According to DFT-PBEsol, MnP-type nickel monosilicide has a net moment of 0.00 μB per atom.